DFT results

r²SCAN run on orthorhombic La2BiO2 (space group Cmcm, #63), (311) facet finished: surface energy = 0.77 J/m²